Within r2SCAN meta-GGA, ZrCu5 in contact with ZnTe(001) is found to have an interfacial energy per unit area (γ_int) of 0.62 J/m^2.

Within r2SCAN meta-GGA, PdZn in contact with F-terminated diamond(110) is found to have an interfacial energy per unit area (γ_int) of -3.16 J/m^2.

Within r2SCAN+rVV10, I4/mmm Sr4P2O(001) on Fd-3m Ge(111) is found to have a work of interfacial separation of 1.11 J/m^2, a shortest interatomic distance across the interface of 2.50 Å and an interface dipole of -2.20 eV.

Within HSE06 with r2SCAN's spin-orbit shift, 1L-WTeSe/1L-PtSSe is found to have a calculated bandgap of PtSSe of 2.111 eV and a calculated bandgap of WTeSe of 1.493 eV.

CaSi in contact with InGaP2(110) was studied in r2SCAN with HSE06 band edges (remark: this method failed a lab check: a barrier's change between two contacts on one III–V crystal; this method failed a lab check: a barrier's change between two nitrides or other such compounds on Si or Ge), where its φBn equals 0.48 eV and its φBp equals 1.25 eV.

a crystalline Zr3Ti/a-Al2O3 gate stack, with 2 O/nm² at the interface was studied in r2SCAN meta-GGA (remark: a learned potential made the glass), where its work function of the separated electrode equals 3.672 eV and its rigid work of separation equals 3.149 J/m^2.

Within r2SCAN+rVV10, cubic ScPt3(111) grown on orthorhombic SrCaSi(001) (remark: this method failed a lab check: work of separation) is found to have a work of interfacial separation of 2.44 J/m^2.

Within r2SCAN+rVV10, I4/mmm Gd2BiO2(101) on P4/mmm NbIr(100) is found to have a work of interfacial separation of 2.33 J/m^2, a shortest interatomic distance across the interface of 2.03 Å and a ΔΦ (Gd2BiO2 relative to NbIr) of -0.23 eV.

Within HSE06+SOC, the interface of In0.4375Ga0.5625As0.8125P0.1875 with InxGa1−xP (x = 0.625) (substrate: GaAs(001)) is found to have a conduction-band offset (In0.625Ga0.375P minus In0.4375Ga0.5625As0.8125P0.1875) of 0.285 eV, a valence-band offset (In0.4375Ga0.5625As0.8125P0.1875 minus In0.625Ga0.375P) of 0.476 eV, a calculated bandgap of In0.4375Ga0.5625As0.8125P0.1875 of 0.985 eV and a calculated bandgap of In0.625Ga0.375P of 1.745 eV.

Within r2SCAN meta-GGA, interstitial H at the Ag(110)/GaAs(110) interface (2.2·10¹⁴ at./cm²) (remark: another sort of site lies lower; an idealized interface; this method failed its lab check on Si and Ge) is found to have an E(solute at interface) − E(solute in bulk GaAs) of -1.59 eV, an impurity energy at the interface relative to the Ag interior of -0.50 eV, a partitioning energy (bulk Ag minus bulk GaAs) of -1.09 eV and an electron barrier change due to interface doping, ΦBn(doped) − ΦBn(clean) of 0.10 eV.

the hexagonal MnTe(11-20)/tetragonal HgCdTe2(100) [zincblende (110)] heterointerface was studied in r2SCAN+rVV10 with HSE06 band edges, where its valence-band offset (MnTe minus HgCdTe2) equals 0.20 eV and its conduction-band offset (MnTe minus HgCdTe2) equals 0.84 eV.

Within r2SCAN+rVV10 with HSE06 band edges, ML α-In2Se3 (octahedral In down) contacted by TiTe2 (remark: this method failed a lab check: a barrier's change between two contacts, against spectra) is found to have a φBn of -0.102 eV and a φBp of 1.639 eV.

Within r2SCAN+rVV10, Pt(111) on Al2O3(0001) (corundum structure) (remark: this method failed a lab check: a work of adhesion's change between two substrates) is found to have a work of separation (WoS) of 1.13 J/m^2, a work of adhesion (capped at twice the metal surface energy) of 1.13 J/m^2 and a wetting angle θ of 117 degrees. When Pt on Al2O3 (α) is measured, the work of adhesion is 2.16 J/m² ((0001) face, liquid metal, sessile drop).

Within r2SCAN+rVV10, Cd(0001)/CaWO4(001) (remark: this method failed a lab check: a work of adhesion's change between two substrates) is found to have a work of separation (WoS) of 0.37 J/m^2, a work of adhesion (capped at twice the metal surface energy) of 0.37 J/m^2 and a wetting angle θ of 101 degrees.

the cubic InP(110)/cubic Ge(110) heterointerface was studied in r2SCAN+rVV10 with HSE06 band edges, where its valence-band offset (InP minus Ge) equals -0.92 eV and its conduction-band offset (InP minus Ge) equals -0.20 eV. When the interface of Ge with InP is measured, the valence band offset is 0.64 eV (Ge's edge is the higher, (110) face, amorphous Ge on InP(110), photoemission) and the conduction band offset is 0.04 eV (Ge's edge is the higher, (110) face, amorphous Ge on InP(110), photoemission).

hexagonal WSe2(0001) grown on cubic ZnGa2O4(111) was studied in r2SCAN+rVV10, where its work of interfacial separation equals 0.76 J/m^2, its shortest interatomic distance across the interface equals 2.35 Å and its interface dipole equals -0.91 eV.

Within HSE06 hybrid DFT, C_Si at the TiSi(001)/Si(111) interface (1.95·10¹⁴ at./cm²) (remark: another sort of site lies lower; a lone dopant may differ; an idealized interface; the same calculation in r2SCAN failed its lab check) is found to have an electron barrier height of 0.35 eV and a φB,p of 0.80 eV.

a film of a-La0.6Hf0.4O1.7 on InAlAs2 was studied in r2SCAN with hybrid band edges (remark: a learned potential made the glass; this method failed its lab check), where its conduction-band offset (La0.6Hf0.4O1.7 minus InAlAs2) equals 2.003 eV and its valence-band offset (InAlAs2 minus La0.6Hf0.4O1.7) equals 2.304 eV.

tetragonal WSi2(110) on rhombohedral Ga2O3(0001) was studied in r2SCAN+rVV10 with HSE06 band edges (remark: this method failed a lab check: a barrier's change between two metals on one substrate), where its φBn equals 1.30 eV and its φBp equals 3.34 eV.

Within r2SCAN+rVV10, rhombohedral PdCoO2(01-12) grown on hexagonal CuScO2(10-10) is found to have a shortest interatomic distance across the interface of 1.94 Å and an interface dipole of 0.74 eV.

Within r2SCAN+rVV10 with HSE06 band edges, Pmmn Cu3Al(100) on I41/amd YPO4(110) (remark: this method failed a lab check: a barrier's change between two metals on one substrate) is found to have a φBn of 3.05 eV and a φBp of 4.82 eV.

Within r2SCAN+rVV10 with HSE06 band edges, the orthorhombic antiperovskite Sr3SiO(010)/orthorhombic Si2CN4(100) heterointerface is found to have a valence-band offset (Sr3SiO minus Si2CN4) of 3.29 eV and a conduction-band offset (Sr3SiO minus Si2CN4) of -1.80 eV.

Within HSE06+SOC, InSb/Cd0.25Mg0.75Te on InSb(110) is found to have a valence-band offset (InSb minus Cd0.25Mg0.75Te) of 1.301 eV, a calculated bandgap of InSb of 0.077 eV and a calculated bandgap of Cd0.25Mg0.75Te of 2.403 eV.

cubic MnSe(100) grown on fluorite-type UN2(110) was studied in r2SCAN+rVV10, where its work of interfacial separation equals 1.55 J/m^2, its shortest interatomic distance across the interface equals 2.04 Å and its interface dipole equals 1.16 eV.

Within r2SCAN+rVV10, hexagonal TaB2(10-12) grown on brownmillerite Ba2In2O5(100) is found to have a shortest interatomic distance across the interface of 1.87 Å and an interface dipole of 0.75 eV.

Within r2SCAN+rVV10 with HSE06 band edges, orthorhombic ZrPtGe(001) on tetragonal Ca4Sb2O(001) (remark: this method failed a lab check: a barrier's change between two metals on one substrate) is found to have a φBn of 0.61 eV and a φBp of 0.75 eV.

ScNiGa2 in contact with β-Ga2O3(100) was studied in r2SCAN with HSE06 band edges (remark: this method failed its lab check), where its φBn equals -0.06 eV and its φBp equals 4.25 eV.

Within r2SCAN meta-GGA, NiGe in contact with N-terminated diamond(111) is found to have an interfacial energy per unit area (γ_int) of 5.10 J/m^2.

Mg(0001)/LiTaO3(10−10) was studied in r2SCAN+rVV10, where its interfacial distance equals 1.50 Å.

an Ir3Al/a-Al2O3 gate stack was studied in r2SCAN meta-GGA (remark: a learned potential made the glass; this method failed a lab check: effective work function on HfO₂), where its effective work function of the metal on the dielectric equals 4.512 eV.

the cubic CdSe(100)/tetragonal LaCuOS(001) heterointerface was studied in r2SCAN+rVV10 with HSE06 band edges, where its valence-band offset (CdSe minus LaCuOS) equals -0.69 eV and its conduction-band offset (CdSe minus LaCuOS) equals -2.15 eV.

ML SnSe2 contacted by Nb2CS2 was studied in r2SCAN+rVV10 with HSE06 band edges (remark: this method failed a lab check: a barrier's change between two contacts, against spectra), where its φBn equals 0.631 eV and its φBp equals 0.804 eV.